BaCrMoTe4 [Pnma] by DFT-r2SCAN => largest site-resolved magnetic moment 3.30 μB, saturation magnetization 0.34 T, energy of the lowest non-ferromagnetic order relative to the ferromagnetic state 7 meV per magnetic atom
Li5NbO4 [P-1] by DFT-r2SCAN => volume per atom 9.5 Å3/atom
SnGeN2 [I-42d] by DFT-HSE06 => computed minimum direct energy gap 1.04 eV
Ti3PtP2 [Pmc21] by r²SCAN+rVV10 => net spin moment 0.00 μB per atom
Fe2O3 [C2/c] by r²SCAN+U => largest site-resolved magnetic moment 3.96 μB, saturation magnetization 0.53 T, energy of the lowest non-ferromagnetic order relative to the ferromagnetic state -271 meV per magnetic atom; vs experimental value: Fe2O3 (α, corundum, R-3c): ordered moment = 5 μB (for Fe, approximate, neutron diffraction); Fe2O3 (γ, spinel, Fd-3m): saturation magnetisation = 0.52 T (293 K)
Ga5Ge2Bi [Cm] by DFT-r2SCAN => computed energy band gap 0.00 eV
BaCoInO4 [P212121] by r²SCAN+U => net spin moment 0.00 μB per atom
inverse spinel CoFe2O4 [Imma] by the RPA on the spins' coupling (on r²SCAN+U's orbitals) => RPA ferromagnetic stabilization energy -204 meV per magnetic atom
Mn4CN [P-6m2] by DFT-r2SCAN => formation energy per atom -0.09 eV per atom
Nb6Si [P63/mmc] by DFT-r2SCAN => crystal density 7.91 g/cm³, energy relative to the most stable decomposition products 143 meV atom⁻¹, cohesive energy 6.32 eV per atom, electronic DOS g(EF) 0.79 per eV per atom
K4FeTe3 [P21/m] by DFT-HSE06 => computed minimum direct energy gap 2.86 eV, crystal density 2.97 g/cm³
Ni2IrO5 [C2/m] by r²SCAN+U => volume per atom 11.2 Å3/atom